Task: estimate the r²SCAN with HSE06 band edges result for a CaSi contact to Si(110), with Ge segregated at the interface (remark: this method failed its lab check).
Answer: Schottky barrier Φ_n 0.52 eV and Schottky barrier Φ_p 0.60 eV

Q: What does r²SCAN with HSE06 band edges give for a Ca5Ge3 contact to Ge(111)?
A: The Schottky barrier Φ_n is 0.63 eV and the Schottky barrier Φ_p is 0.03 eV.